First-principles data

We ran r²SCAN on an O atom (bonded to 2 In and 1 Ga; 3.02 Å from the defect) at an O vacancy holding one H (charge +1; as H on metal; the missing O was bonded to 1 Ga and 3 Zn; nearest metals Ga at 1.8 Å, Zn at 1.9 Å, Zn at 2.9 Å, Zn at 3.1 Å and Ga at 3.3 Å) in amorphous InGaZnO4 (cooled at 3 K/ps) (remark: such values missed their lab check; a learned potential made the glass; includes a lasting rearrangement of the glass) and found that its electric quadrupole coupling constant C_Q of the O-17 nucleus is 4.34 MHz and its asymmetry parameter of the nuclear quadrupole interaction is 0.44.
When an O atom (bonded to 1 In and 2 Ga at 1.89 to 2.16 Å) in amorphous In-Ga-Zn oxide (In:Ga:Zn = 1:3:2) (defect-free, quenched sample 1) is calculated with r²SCAN (remark: such values missed their lab check; a learned potential made the glass), the electric quadrupole coupling constant C_Q of the O-17 nucleus is 4.50 MHz and the asymmetry parameter of the nuclear quadrupole interaction is 0.48.
We ran HSE06 on r2SCAN geometries on an O atom (bonded to 2 In, 1 Ga and 1 Zn; 2.73 Å from the defect) at interstitial H (charge +1; as a hydroxyl; nearest metals Zn at 2.3 Å, Ga at 2.4 Å, Zn at 2.7 Å, In at 2.8 Å and Ga at 2.9 Å) in non-crystalline In–Ga–Zn oxide with [In]:[Ga]:[Zn] = 3:1:2 (remark: such values missed their lab check; a learned potential made the glass) and found that its electric quadrupole coupling constant C_Q of the O-17 nucleus is 3.56 MHz.
When an O atom (bonded to 4 In; 2.62 Å from the defect) at an O vacancy holding two H (charge 0; as two H on metals; the missing O was bonded to 3 In; nearest metals In at 1.9 Å, In at 2.1 Å, In at 2.1 Å, In at 3.7 Å and In at 3.7 Å) in amorphous In-Ga oxide (In:Ga = 3:1) is calculated with HSE06 on r2SCAN geometries (remark: such values missed their lab check; a learned potential made the glass), the electric quadrupole coupling constant C_Q of the O-17 nucleus is -2.83 MHz.